compound & space group & functional & phonon energy below which half of the resistivity at 77 K lies [meV] \\
\hline
L12 YPt₃ & Pm-3m, No. 221 & DFT (r2SCAN) & 12 \\
SrSn & Cmcm, No. 63 & DFT (r2SCAN) & 11 \\